Within r²SCAN+rVV10, one Ne atom in Al₂SiO₅ (amorphous) (at one cell's bottleneck, in a ring of 4 Al, 2 Si and 6 O atoms, centred 1.86 Å from the nearest atom of the undisturbed glass, closest contact Ne to O 2.25 Å) (remark: not checked against measurements; a learned potential made the glass) is found to have a gas permeation barrier, taken as the maximum insertion energy along the easiest path through the glass with respect to the free gas of 1.61 eV, a migration barrier from the lowest-energy site to the highest saddle point on the most favorable path through the glass of 1.73 eV and a ZPE correction to the activation energy of permeation of 0.04 eV.
One He atom in amorphous As2Se3 was studied in r²SCAN on r²SCAN+rVV10 geometries (remark: not checked against measurements; a learned potential made the glass; in some cells a lower path may be missing, or the top is approximate, as no saddle converged), where its gas permeation barrier, taken as the maximum insertion energy along the easiest path through the glass with respect to the free gas (median of 5 supercells) equals 0.53 eV and its migration barrier from the lowest-energy site to the highest saddle point on the most favorable path through the glass, median across 5 simulation cells equals 0.44 eV.
Within rev-vdW-DF2 on r²SCAN+rVV10 geometries, one H2 molecule in amorphous GeSe2 (at one cell's bottleneck, centred 2.59 Å from the nearest atom of the undisturbed glass, closest contact H to Se 2.77 Å) (remark: not checked against measurements; a learned potential made the glass) is found to have a gas permeation barrier, taken as the maximum insertion energy along the easiest path through the glass with respect to the free gas of 0.32 eV and a migration barrier from the lowest-energy site to the highest saddle point on the most favorable path through the glass of 0.47 eV.
One triplet O2 molecule in CaMgSi₂O₆ (amorphous) was studied in r²SCAN on r²SCAN+rVV10 geometries (remark: not checked against measurements; a learned potential made the glass; the search can miss sites where the gas takes an electron or reacts; in some cells a lower path may be missing, or what the saddle joins is unconfirmed, or one of the path's saddles is unconfirmed, so the barrier may be too low, or the top is approximate, as no saddle converged), where its gas permeation barrier, taken as the maximum insertion energy along the easiest path through the glass with respect to the free gas (median of 5 supercells) equals 1.80 eV and its migration barrier from the lowest-energy site to the highest saddle point on the most favorable path through the glass, median across 5 simulation cells equals 1.60 eV.
One N2 molecule in amorphous Ga2O3 (at one cell's bottleneck, in a ring of 5 Ga and 5 O atoms, centred 1.68 Å from the nearest atom of the undisturbed glass, closest contact N to O 2.17 Å) was studied in rev-vdW-DF2 on r²SCAN+rVV10 geometries (remark: not checked against measurements; a learned potential made the glass; for the intact gas, which may also react with the glass; a lower path may be missing), where its gas permeation barrier, taken as the maximum insertion energy along the easiest path through the glass with respect to the free gas equals 4.36 eV and its migration barrier from the lowest-energy site to the highest saddle point on the most favorable path through the glass equals 3.34 eV.
Within r²SCAN+rVV10, one H2 molecule in In₂O₃ (amorphous) (at one cell's bottleneck, in a ring of 4 In and 4 O atoms, centred 1.42 Å from the nearest atom of the undisturbed glass, closest contact H to O 1.79 Å) (remark: not checked against measurements; a learned potential made the glass; for the intact gas, which may also react with the glass) is found to have a gas permeation barrier, taken as the maximum insertion energy along the easiest path through the glass with respect to the free gas of 1.92 eV, a migration barrier from the lowest-energy site to the highest saddle point on the most favorable path through the glass of 1.93 eV and a ZPE correction to the activation energy of permeation of 0.15 eV.
Within rev-vdW-DF2 on r²SCAN+rVV10 geometries, one H2O molecule in borosilicate glass with a 4:15 molar ratio of boron to silicon (model composition Si₃₀B₈O₇₂) (at one cell's bottleneck, in a ring of 8 Si, 2 B and 10 O atoms, centred 2.24 Å from the nearest atom of the undisturbed glass, closest contact H to O 2.07 Å) (remark: not checked against measurements; the glass is a bond-switching model) is found to have a gas permeation barrier, taken as the maximum insertion energy along the easiest path through the glass with respect to the free gas of -0.05 eV and a migration barrier from the lowest-energy site to the highest saddle point on the most favorable path through the glass of 0.43 eV.
One Ne atom in Y₂Si₂O₇ (amorphous) (at one cell's bottleneck, in a ring of 2 Y, 2 Si and 4 O atoms, centred 1.53 Å from the nearest atom of the undisturbed glass, closest contact Ne to O 2.32 Å) was studied in PBE0-D3(BJ) on r²SCAN+rVV10 geometries (remark: not checked against measurements; a learned potential made the glass; bonds of the glass change), where its gas permeation barrier, taken as the maximum insertion energy along the easiest path through the glass with respect to the free gas equals 2.24 eV and its migration barrier from the lowest-energy site to the highest saddle point on the most favorable path through the glass equals 2.18 eV.